Computed values

compound  space group  functional  remark  ΔH_mix relative to RbO (Immm) and LiO (Immm) [meV/atom]
Rb₅LiO₆  Imm2, No. 44  DFT-HSE06  doubtful: the cell and its end members may not have kept one structure  22.04